crystal, symmetry, theory, volume [Å³/atom]
Al3AsSb2, P63mc, HISS, 26.8